Simulation summary

crystal; symmetry; method; remark; effective mass of electrons [mₑ]
Zr2Ni2GaSb; I-42d; PBEsol; doubtful; 0.60
Be3HgZn2Te6; P3m1; PBEsol; -; 0.34
In2SeI4; I4/mmm; PBEsol; -; 0.37
CsRbK2OI2; I4mm, tetragonal; rSCAN; -; 0.36
BaSrCdAs2; Cmc21; PBEsol; -; 0.11
InAl2PAs2; I-4m2; MS2; -; 0.34
Al7P2As3Sb2; R3m, rhombohedral; TASK; -; 0.33
InMnGaF6; P312, trigonal; AM05; -; 0.54
MgLu2HfO6; R-3, rhombohedral; PBEsol; -; 0.44
ordered Cd0.2Zn0.8Te; Imm2, orthorhombic; SG4; -; 0.08
NaGaAsH; P3m1, trigonal; PBEsol; -; 0.09
ordered Al2Sn0.5Si0.5Se; I-4, tetragonal; r2SCAN+D3(BJ); -; 0.35
NaLuTe2; R-3m, rhombohedral; PBEsol; -; 0.41
CsGaNH; P3m1, trigonal; PBEsol; -; 0.45
AgAlSnTeS3; P1, triclinic; r²SCAN; -; 0.26
HgBe3S3Se; R3m; r2SCAN+D3(BJ); -; 0.38
LiSrCuF6; P312; WC; -; 4.28
LiYTe2; R-3m; r²SCAN; -; 0.41
Ge5C3; I-42m; r²SCAN; -; 0.15
MgAg2TiS4; I-4; OFR2; doubtful; 1.22
AgZn2AlSe2S2; Fmm2, orthorhombic; MGGAC; -; 0.23
Sc3In2GaN6; P-3m1, trigonal; r2SCAN+rVV10; -; 0.66
CuC4N3; Ima2, orthorhombic; rVV10; -; 2.20
calcium pyroniobate; C2/m, monoclinic; SCAN+rVV10; -; 2.59